{"formula": "wurtzite BeO", "sg": "P63mc", "case": "Pb on Be's site", "xc": "r2SCAN", "on-site magnetic moment of Pb in the +1 charge state, integrated over the PAW sphere [μ_B]": 0.22, "on-site magnetic moment of Pb in the -1 charge state, integrated over the PAW sphere [μ_B]": 0.29}